Computed values

Task: estimate the r²SCAN result for Ba3ThZr2O9 (P321).
Answer: formation enthalpy -3.57 eV/atom